First-principles data

| crystal | space group | system | method | remark | result |
|---|---|---|---|---|---|
| GdIrSb | Pnma | - | r2SCAN+rVV10 | - | volume 21.3 Å³/atom |
| ScZnIn | P6$_{3}$mc | - | r2SCAN | - | formation energy -0.48 eV/atom |
| spiroffite (Mn$_{2}$Te$_{3}$O$_{8}$) | - | ion: Cu, by: interstitial, directions: 1 | a learned potential (on structures that it relaxed and DFT didn't) | - | migration barrier for interstitial Cu along the easiest path, by a learned potential 0.828 eV |
| sudburyite (palladium antimonide) | P6$_{3}$/mmc | (20$\bar{2}$1) surface plane | r2SCAN+rVV10 | - | work function 4.68 eV |
| Ca$_{3}$La$_{4}$O$_{9}$ | Cc | - | HSE06 | - | calculated least direct gap 5.45 eV |
| cubic perovskite strontium germanate | - | oxygen vacancy (V$_{O}$) | the study of a defect (r2SCAN, against HSE06's band edges) | - | defect's formation energy in mid-gap, under the growth that favours it -1.57 eV |
| Sr8Fe3N8 | C2/m | (11-1) surface | r2SCAN | - | surface energy 0.74 J/m2 |
| SrMg12Zn23O36 | Cm | - | r2SCANh | - | volume 11.9 Å³/atom |
| HgZnS$_{2}$ | R3m | - | r2SCANh | - | formation energy -0.60 eV/atom |
| chalcopyrite-type CuPN$_{2}$ | - | - | first-order quasi-harmonic phonons in HSE06 (with r2SCAN's k-mesh correction) | - | highest thermal expansion in any direction at 300 K by HSE06 13.0 10⁻⁶/K |
| Ca$_{2}$ZnSi$_{3}$ | Fmmm | - | r2SCAN | - | magnetic moment 0.00 μB/atom |
| copper(II) triflate | P$\bar{1}$ | - | r2SCAN+U+rVV10 | - | calculated least direct gap 2.38 eV |
| CdZnSn2As4 | I-4 | Al on Zn's site | a hydrogen-like model (on r2SCAN's band mass) | a hydrogen-like estimate | defect's deepest level by HSE06, from the nearer band edge 0.00 eV; Al's donor level below the conduction-band bottom, by HSE06 0.00 eV |
| MgCr$_{2}$ | Fd$\bar{3}$m | non-spin-polarized | r2SCAN | - | formation energy 0.68 eV/atom |
| AlB2-type gadolinium diboride | - | (10$\bar{1}$1) surface plane | r2SCAN | - | adsorption energy of whole H2 in r2SCAN -0.16 eV |
| CdIn$_{2}$GeN$_{4}$ | I$\bar{4}$2m | - | the study of doping limits (r2SCAN, against HSE06's band edges) | - | n-type doping limit below the conduction-band bottom -1.82 eV; p-type doping limit above the valence-band top 2.04 eV |
| Mn2Fe5Al | P4/mmm | (113) surface | r2SCAN | - | work function 4.50 eV |
| V$_{2}$As$_{4}$O$_{15}$ | P2$_{1}$ | - | r2SCAN | - | depth of the self-trapped hole's level 1.88 eV; hole self-trapping energy 0.692 eV |
| lead titanate | Amm2 | (100) surface plane | r2SCAN+rVV10 | - | surface energy 1.07 J/m2 |
| BaIn$_{2}$Se$_{4}$ | Fddd | - | r2SCAN+rVV10 | - | density 5.19 g/cm³; energy above competing phases -35 meV/atom; cohesive energy 3.87 eV/atom |
| La2PdCu5 | Cmcm | (001) surface | r2SCAN | - | surface energy 1.08 J/m2 |
| Al$_{2}$Te$_{2}$S | Pmmn | - | G0W0@r2SCAN (with r2SCAN's spin-orbit coupling added) | - | calculated least direct gap by G0W0 with spin-orbit coupling 3.33 eV; calculated excess of the least direct gap over the band gap by G0W0 with spin-orbit coupling 0.38 eV |
| Ga$_{3}$AlSb$_{4}$ | P$\bar{4}$3m | (310) surface plane | r2SCAN+rVV10 | - | surface energy 0.78 J/m2 |
| Er$_{2}$CuAl | P4/mmm | (212) surface plane | r2SCAN+rVV10 | - | work function 3.32 eV |